According to hybrid DFT (HSE06), Na2CdSiSeS3 (space group No. 8) has a cell parameter a of 6.527 Å, a b-axis length of 10.31 Å, a lattice constant c of 6.024 Å, a mass density of 3.430 g/cm3 and an average distance from each atom to its closest neighbor of 2.411 Å.

At the DFT-PBEsol level, Mg2Pb5S5Se2 (space group No. 8) (fixed Mg2Cd5S5Se2 cell) shows a threshold energy for strong absorption (10 per micrometer) of 1.750 eV, a power reflection coefficient at 589 nm of 46.27 %, a refractive index at a wavelength of 589 nm of 4.943, a k at 589 nm of 1.217, a refractive index at a wavelength of 193 nm of 1.361 and a k at 193 nm of 1.676.

At the DFT-PBEsol level, La2PdNiPb2 (space group No. 187) shows a formation energy from the elements of -0.54 eV atom⁻¹.

According to DFT-PBEsol, IrHgS4 (space group No. 10) has a cell parameter a of 4.417 Å, a b-axis length of 3.633 Å, a lattice constant c of 7.115 Å, a mass density of 7.622 g/cm3, an average distance from each atom to its closest neighbor of 2.298 Å and a ∠(a, c) of the conventional cell of 96.23 degrees.

According to MACE-MPA-0 (machine-learned potential), Co3Ni3Cu2 (space group No. 31) (shear strain of +0.75% between the [010] and [100] directions) has an E_strain of 0.128 meV/atom and a shear stress σs of 0.492 GPa.

At the hybrid DFT (HSE06) level, Sr2UCoO6 (space group No. 225) shows a total magnetic moment per atom of 0.30 μB per atom.

At the DFT-PBEsol level, Na2FeBr4 (space group No. 65) (parallel (FM) spin order) shows a cell parameter a of 8.590 Å, a b-axis length of 11.62 Å, a lattice constant c of 3.870 Å, a mass density of 3.623 g/cm3 and an average distance from each atom to its closest neighbor of 2.699 Å.

At the DFT-PBEsol level, Ba6Re2N6O (space group No. 148) ((0001)-plane biaxial strain: -1.6%) shows a V/N of 20.9 Å³/atom.

According to AM05, HfZr2C2 (space group No. 71) (remark: doubtful: it includes the strain energy of another functional's geometry) has a formation energy from the elements of -0.76 eV atom⁻¹.

At the PET-OMat-S (machine-learned potential) level, Sr2CrTaO6 (space group No. 124) (remark: not the ground state) shows a maximum phonon frequency at Γ (simulation cell) of 848.5 cm-1 and an energy per atom referenced to the I4/m atomic arrangement of 30.18 meV/atom.

At the DFT (LDA) level, Ir3Co (space group No. 12) (parallel (FM) spin order) (remark: doubtful) shows a V/N of 13.1 Å³/atom.

At the WC level, Pd2CuSn4 (space group No. 166) ((11-20)-plane biaxial strain: +2%) shows a density of states within about 0.2 eV of the Fermi energy of 0.390 states/eV per atom, an E_strain of 5.384 meV/atom and a mean in-plane stress σ∥ (positive = tensile) of 1.913 GPa.